According to r²SCAN+rVV10, Rb2CdGeTe4 (Fddd) has a shear modulus of 6 GPa and a Young's modulus of 17 GPa. At the r²SCAN level, Sc3Pt2AuSiSb2 (Imm2) shows a shear modulus of 55 GPa and a Young's modulus of 144 GPa.